First-principles data

PBEsol gives As₃InPd₄Sr₂ (C222) a density of states N(E) averaged over approximately EF ± 0.4 eV of 0.529 states/eV per atom.